First-principles data

Compound  Space group  System  Functional  Remark  Result
GaS  P63/mmc  β-GaS-type structure  r²SCAN+rVV10  -  lattice constant a 3.581 Å; lattice constant c 15.567 Å
bare m-HfO2(001) surface  -  surface O atom (bonded to 2 Hf, and to Cl of the adsorbate; 0.1 Å above the adsorbate-free surface's top heavy atom) beside reacted Cl2 (split into Cl (on Hf) and Cl (on O)), at a coverage of 0.95/nm²  r²SCAN on r²SCAN+rVV10 geometries  the surface is metastable, as it has a lower form; other products may be lower; less sure, as electrons probably drifted into a level that the hole pulls down  Bader charge of O (with the core hole, counting its charge) -0.56 e
ScF3(100) at its fivefold site  -  reaction Sc* + 3 F* + Hacnac(g) → Sc vacancy + ScF2(acnac)(g) + HF(g) (acnac = 4-iminopent-2-en-2-olate) at a top Sc atom (originally bonded to 5 F), periodic surface cell, 1.62 nm² in area  RPBE//r²SCAN+rVV10  r2SCAN+rVV10 missed its lab check on which materials etch; includes a rearrangement of the surface; the vacancy's form may be peculiar to r2SCAN+rVV10  overall reaction energy per atom removed 4.27 eV
hydroxylated α-cristobalite SiO2(101) (single silanols, 4.9 OH/nm²)  -  band of the O-H stretch of OH bonded to Y (one mode per cell) at the reacting site before the step Y-O-H* + HfCl4 → Y-O-HfCl3* + HCl (earlier: YCp3 binds at O-H and loses Cp as CpH, then H2O replaces the grafted group's Cp with OH, releasing CpH (twice)), computational cell 1.6 nm² in area  r²SCAN+rVV10  one OH had gained or lost an atom beforehand, which the equation doesn't show; noisy force constants  Cartesian force constant between the bond's two atoms (along the bond) 53.3 eV/Å²